Calculated properties

We ran LAK on r2SCAN geometries on an O atom (bonded to 4 In at 2.12 to 2.30 Å) in amorphous In2O3 (defect-free, quenched sample 3) (remark: such values missed their lab check; a learned potential made the glass) and found that its quadrupole coupling C_Q of ¹⁷O is -1.64 MHz. We ran transition-state theory with Eckart tunneling on CCSD(T)//ωB97X-D3(BJ) on the addition reaction MoO2Cl2 + SiH2Cl2 → MoO(SiH2ClO)Cl3 in the gas phase (remark: not checked against measurements; may be far slower at low pressure; its basis overbinds saddles with such heavy atoms, so the barrier is probably too low) and found that its log10 of the rate constant in cm³ molecule⁻¹ s⁻¹ (100 °C, high-pressure limit) is -27.3, its log10 of the rate constant in cm³ molecule⁻¹ s⁻¹ (200 °C, high-pressure limit) is -24.7, its log10 of the rate constant in cm³ molecule⁻¹ s⁻¹ (300 °C, high-pressure limit) is -23.1 and its log10 of the rate constant in cm³ molecule⁻¹ s⁻¹ (400 °C, high-pressure limit) is -21.9. When Hf0.5Zr0.5O2:La,Ce (P21/c monoclinic), La on 6.25% and Ce on 3.12% of cation sites, compensating vacancies on 1.56% of O sites (zero stress, one Zr15Hf14La2CeO63 special quasirandom structure (SQS)) is calculated with r2SCAN+rVV10, the effective coordination number of La is 6.7, the mean bond length of La is 2.383 Å, the effective coordination number of Hf is 6.6, the mean bond length of Hf is 2.129 Å, the effective coordination number of Zr is 6.6 and the mean bond length of Zr is 2.142 Å. When the reactant complex (RC) of the oxidative addition Mo(CO)5(g) + CH3OH(g) → MoH(CH3O)(CO)5(g) (singlet state) is calculated with ωB97M-V//ωB97X-D3(BJ) (remark: not checked against measurements), the enthalpy at 298 K relative to the separated reactants is -86.7 kJ/mol. We ran ωB97M-V//ωB97X-D3(BJ) on the GaCl(NSi2H6) + Cl⁺ dissociation channel of isolated GaCl2(NSi2H6)⁺ (remark: not checked against measurements) and found that its dissociation energy at 0 K is 7.86 eV. When manganese in an interstitial position (Mn(i)) in diamond cubic Si (charge +1, spin 2, about C3v symmetry, nucleus: Mn with 10 Si at 2.40 to 2.78 Å, part of the defect and with the most spin) is calculated with HSE06 (remark: transition-metal guests' couplings missed their lab check; the orbital term is left out, and may be large), the isotropic ⁵⁵Mn hyperfine coupling a is -107 MHz and the axial ⁵⁵Mn hyperfine coupling b (A∥ = a + 2b) is -15.0 MHz. When the reaction Rh(acac)(cod)(g) + 11 (CH3)2NNH2(g) → Rh(s) + 11 CH3NCH2(g) + 11 HCN(g) + 2 CO(g) + 41/2 H2(g) (acac: acetylacetonate, cod: 1,5-cyclooctadiene) is calculated with rev-vdW-DF2 (remark: this method missed its lab check, putting depositions too far uphill), the electronic reaction energy is 24.14 eV, the reaction free energy with each gas at 1 bar (200 °C) is -4.55 eV, the reaction free energy with each gas at 1 bar (300 °C) is -9.28 eV and the reaction free energy with each gas at 1 bar (400 °C) is -14.07 eV. When V_O + Cl near the interface of a-SiO2 on a-InGaZnO4 (6.4 angstroms inside the InGaZnO4 (amorphous) from interface 1) is calculated with HISS (remark: one site in one model; shallow levels aren't counted), the stable charge across the gap of amorphous InGaZnO4 is 1 e. We ran HSE06 on r2SCAN geometries on an In atom (neighbours O at 2.11, 2.12, 2.13 and 2.26 Å; nearest metal In at 3.05 Å; 2.15 Å from the defect) with the most spin in its sphere at an O vacancy (charge +1; the missing O was bonded to 2 In and 1 Ga; nearest metals In at 1.9 Å, In at 2.2 Å, Ga at 2.9 Å, Ga at 3.2 Å and Zn at 3.2 Å) in low-density amorphous structure of InGaZnO4 at 5.53 grams per cubic centimetre (remark: not checked against measurements; a learned potential made the glass; this method's Ga and In couplings were 30 to 70% too small in two measured radicals; the isotropic part lacks core polarization; this form is never the stable one in HSE06) and found that its isotropic ¹¹⁵In hyperfine coupling is 2629 MHz, its principal ¹¹⁵In hyperfine value (smallest in size) is 2557 MHz, its principal ¹¹⁵In hyperfine value (middle in size) is 2560 MHz and its principal ¹¹⁵In hyperfine value (largest in size) is 2769 MHz. When the NClBr + Cl⁻ channel of DEA to gaseous NCl2Br is calculated with B2GP-PLYP-D3(BJ)//ωB97X-D3(BJ) (remark: not checked against measurements), the thermochemical threshold energy at 0 K is -2.05 eV. We ran HISS on a substitutional fluorine impurity (F_O) in an amorphous oxide of Ga and Zn in the atomic ratio 1:2 (where the host O had one 1.82 Å bond to Ga and two bonds to Zn of 1.92 and 1.99 Å) (remark: a learned potential made the glass; not checked against measurements; one site in one model; includes a lasting rearrangement of the glass) and found that its transition level below conduction band (+1/-1) is -0.48 eV. When the metal atom (of those within 4 Å) whose 1s level changes most at an O vacancy (charge +2) in amorphous phase of In-Ga-Zn-O with 1:4:1 cation stoichiometry is calculated with HSE06 ΔSCF on r2SCAN geometries (remark: not checked against measurements; a learned potential made the glass; some sites include a lasting rearrangement of the glass), the scatter (1σ) of the core-level Ga 2p binding-energy shift (over 6 sites where that is Ga) is 0.31 eV. We ran ωB97M-V/SMD//B3LYP-D4 on the first transition state in the aqueous oxidation of the Si-Si bond of Si(SiH3)(OH)2-SiH3 (a cluster model of silicon) by HO2⁻ (3 further explicit waters, etchant at 1 mol/L, multistep oxidation; at this point: Si-O forms) and found that its Si-Si Wiberg bond order (bond to the leaving group) is 0.91, its intrinsic atomic orbital charge on the central Si is 1.10 e, its intrinsic atomic orbital charge on the leaving Si is 0.32 e and its Si-O Wiberg bond order (forming bond) is 0.22. We ran transition-state theory on optB88-vdW//r2SCAN+rVV10 on the reaction [C2H5S]* + HfCl4 → Cl* + [C2H5S]HfCl3 at a full inhibitor layer of ethanethiol (bound by EtSH → C2H5S* + ½ H2; 6.1 per nm²) on clean tungsten (110) surface (1.48 nm² slab cell, gas phase at 10 Pa) (remark: not checked against measurements; from a constrained structure, not a true saddle; the separated products may be too high; the top may be a constrained point on the way into the layer; with estimated vibrations) and found that its log10 of the net rate per site in s⁻¹, ignoring competing reactions (150 °C) is -23.1, its log10 of the net rate per site in s⁻¹, ignoring competing reactions (250 °C) is -18.9 and its log10 of the net rate per site in s⁻¹, ignoring competing reactions (350 °C) is -16.1. When C at the coincidence boundary between Ru (0001) and hexagonal wurtzite AlN (000-1) terminated by N (area per solute 0.76 nm², supercell with 4:3 surface cells, rotation angle 30°, in-plane strains in AlN of 0.5% and 0.5%) is calculated with RPBE (remark: the same calculation in r2SCAN missed its lab check; an idealized interface, with no sites tried inside the AlN), the Rice-Wang change in the work of separation per solute atom (negative if embrittling) (solute on the Ru fracture surface) is -0.97 eV. We ran scalar-relativistic r2SCAN on an isolated pair of neutral O and Y atoms (lowest electronic state found, relative to the separate atoms) (remark: not checked against measurements) and found that its interaction energy (0.45 Å apart) is 883.0 eV, its interaction energy (0.5 Å apart) is 657.5 eV, its interaction energy (0.6 Å apart) is 380.4 eV, its interaction energy (0.7 Å apart) is 220.3 eV, its interaction energy (0.8 Å apart) is 125.3 eV and its interaction energy (0.9 Å apart) is 70.29 eV. When In2O3 (Ia-3) doped on In sites at an atomic ratio Ta/(Ta + In) = 6.25% (1.9×10²¹ cm⁻³) (r2SCAN cell dimensions of the dopant-free crystal, periodic neutral dopants on 6-coordinate sites with O ligands, local point group 2, spin-orbit effects excluded) is calculated with r2SCAN (remark: not checked against measurements; another form is close in energy, and other methods may prefer it; its carriers just fill a band of the ordered array, and might be free in a random alloy), the shift on doping of the lowest level into which the valence band edge splits is -0.218 eV, the spectral weight of the lowest level into which the valence band edge splits is 51 %, the shift on doping of the second-lowest level into which the valence band edge splits is -0.101 eV and the spectral weight of the second-lowest level into which the valence band edge splits is 28 %. We ran r2SCAN on an O atom (bonded to 5 Zn; 2.96 Å from the defect) at interstitial H (charge +1; as a hydroxyl; nearest metals Zn at 2.4 Å, Zn at 2.5 Å, Zn at 2.5 Å, Zn at 2.6 Å and Zn at 2.7 Å) in amorphous oxide of In and Zn in the atomic ratio 1:5 (remark: not checked against measurements; a learned potential made the glass; includes a lasting rearrangement of the glass; without the cell's charged background, about 0.2 eV higher per unit of positive charge; with the core hole its sign may differ) and found that its initial-state O 1s binding-energy shift (relative to its element's mean in the defect-free film) is 0.22 eV and its initial-state O 1s binding-energy shift (relative to the same atom without the defect) is 0.02 eV. When the reaction H2S(g) → SH* + H* (dissociative adsorption) at the two atoms of one dimer (bare As and bare As) on c(4×4)β reconstruction of clean GaAs(001) (central dimer of the block, 1.28 nm² surface cell) is calculated with HSE06-D3(BJ)//r2SCAN+rVV10 (remark: r2SCAN+rVV10 missed its lab check on barriers), the activation barrier (from the adsorbed state) is 1.43 eV, the transition-state energy (relative to the separated reactants) is 1.16 eV, the reverse barrier is 0.34 eV and the overall barrier (largest rise from any state to a later one) is 1.43 eV. We ran r2SCAN on r2SCAN+rVV10 geometries on reacted ClF3 (split into ClF2HO (with OH from the slab, with no bond to the surface) and F (on Si)) on α-cristobalite SiO2(101) surface with 4.9 single silanol groups per nm² (surface coverage 0.61 nm⁻²) (remark: other products may be lower) and found that its shift of the vacuum level by the adsorbate (relative to the adsorbate-free surface) is 0.56 eV. We ran ωB97M-V//ωB97X-D3(BJ) on the unimolecular gas-phase decomposition of Mn(O2CH)2 to Mn(O2CH) + O2CH (remark: not checked against measurements) and found that its bond dissociation energy at 0 K is 5.03 eV. When the gas-phase reaction Al(CH3CH2CH2CH2)(CH3)2 → Al(CH3)2 + CH3CH2CH2CH2 is calculated with ωB97M(2)//PBE0-D3(BJ) (remark: not checked against measurements), the reaction enthalpy at 298 K is 335.1 kJ/mol. When a C atom (bonded to 2 H, O and C) of gaseous ethoxytrimethylsilane (SiMe3(OEt)) (isolated molecule) is calculated with r2SCAN ΔSCF on r2SCAN+rVV10 geometries, the core-level C 1s binding energy (from the vacuum level, calibrated to one measured line) is 292.04 eV, the core-level C 1s binding-energy shift (relative to C bonded to 4 H in gaseous CH4) is 1.20 eV, the initial-state part of the C 1s shift (relative to C bonded to 4 H in gaseous CH4) is 1.89 eV and the final-state (screening) part of the C 1s shift (relative to C bonded to 4 H in gaseous CH4) is -0.69 eV. We ran HSE06 on r2SCAN+rVV10 geometries on wurtzite AlN with 8.33% Lu on the cation sublattice ((0001)-oriented film at +1% biaxial strain, single Al44Lu4N48 special quasirandom structure, lowest unconstrained polarization-switching path found for 48 formula units) and found that its computed band gap (at the transition state) is 4.6 eV. When the bond scission of adsorbed CH3N(CH3)CH2CH that gives N(CH3)2* and CH2CH* on the Si-terminated (111) surface of CoSi2 is calculated with harmonic transition-state theory on optB88-vdW//rev-vdW-DF2 (remark: the same calculation in rev-vdW-DF2 missed its lab check on barriers; no saddle was found on the path), the log10 of the forward rate constant in s⁻¹ (200 °C) is 7.7, the log10 of the forward rate constant in s⁻¹ (300 °C) is 9.2, the log10 of the forward rate constant in s⁻¹ (400 °C) is 10.3 and the log10 of the backward rate constant in s⁻¹ (300 °C, per site at unit coverages) is 9.4. When a surface Si atom (bonded to H and 2 Ge, and to Cl of the adsorbate; 0.8 Å above the adsorbate-free surface's top heavy atom) beside reacted ClF3 (split into Cl (on Si) and 3 × F (on Si)) on Si0.5Ge0.5(100)-(2×1), with one H on each dimer atom (coverage 0.82 per nm²) is calculated with r2SCAN+rVV10 (remark: one random arrangement of the alloy; other products may be lower), the bond length Si-H is 1.49 Å, the shortest bond length Si-Ge is 2.39 Å, the longest bond length Si-Ge is 2.48 Å and the bond length Si-Cl (to the adsorbate) is 2.07 Å. When the Hf adatom on Al-terminated D022 Al3Hf(001) (top atoms shifted to the lowest form found in the cut's own cell) is calculated with RPBE + transition-state theory with r2SCAN vibrations (remark: the same calculation in r2SCAN missed its lab check on pure metals' adatoms; its lowest form is Hf on Al's site plus Al adatom), the log10 of the defect's own diffusion coefficient in cm²/s at 300 °C is -22.3, the log10 of the surface mass-transport diffusivity δD in cm³/s at 100 °C (stoichiometric crystal) is -49.9, the log10 of the surface mass-transport diffusivity δD in cm³/s at 300 °C (stoichiometric crystal) is -36.2 and the log10 of the surface mass-transport diffusivity δD in cm³/s at 400 °C (stoichiometric crystal) is -32.4. We ran r2SCAN molecular dynamics on one impact of a neutral 5 eV H atom on clean (110) surface of molybdenum (normal incidence, aimed 0.1 Å from the topmost Mo atom, impact parameters 0.10 Å to top-layer Mo and 1.47 Å to Mo lying 2.1 Å below the top, slab temperature 0 K, depth measured from the topmost host atom (negative above it)) (remark: one trajectory, not a mean; leaves out the loss to the electrons, which may be larger) and found that its kinetic energy of the projectile (at 0.3 fs) is 5.64 eV, its kinetic energy of the projectile (at 2.1 fs) is 6.82 eV, its kinetic energy of the projectile (at 3.8 fs) is 6.98 eV, its kinetic energy of the projectile (at 5.9 fs) is 0.07 eV, its kinetic energy of the projectile (at 6.8 fs) is 3.92 eV and its kinetic energy of the projectile (at 8.7 fs) is 7.02 eV. When a Mo adatom on Ag(100) is calculated with r2SCAN+rVV10, the energy change on exchange with a surface atom is -0.515 eV. We ran RPBE//rev-vdW-DF2 on decomposition of adsorbed CNH to adsorbed NH and adsorbed atomic carbon on Al/Sc-terminated Al3Sc(111) and found that its activation barrier from the adsorbed reactant is 0.37 eV. When SiH3* on Si-terminated TiSi(210) (cell axes b < c < a) is calculated with r2SCAN+rVV10//rev-vdW-DF2 (remark: the same calculation in rev-vdW-DF2 missed its lab check), the formation energy (against SiH4(g) and H2(g)) is -1.01 eV. We ran B3LYP-D4/C-PCM on the third transition state in the aqueous cleavage of the Si-O bond of SiF3-OSO2OH (a cluster model of SiO2 in sulfuric acid) by water (helped by H3PO4) (3 further explicit waters, etchant at 1 mol/L, associative path; at this point: H transfer) and found that its Si-O distance (bond to the leaving group) is 1.832 Å and its magnitude of the imaginary frequency is 358 cm-1.